Calculated properties

Within DFT (PBE), orthorhombic Hf3Ir2Si3 (#63) is found to have a calculated density of 12.67 g cm⁻³, an energy relative to competing phases of 43 meV atom⁻¹, an atomisation energy per atom of 6.92 eV atom⁻¹ and a total density of states (TDOS) at EF of 0.57 per eV per atom.
Within DFT (r2SCAN), rhombohedral ordered Hf0.5Zr0.5N (#166) is found to have a calculated density of 10.45 g cm⁻³ and a total density of states (TDOS) at EF of 0.31 per eV per atom.